Mn2Pd12BiSb (I4/mmm), AFM, alternating (101) planes by PBEsol => net spin moment 0.00 Bohr magnetons per atom
Na2AuCoO4 (Pm), under 2 GPa pressure by HSE06 => net spin moment 0.00 Bohr magnetons per atom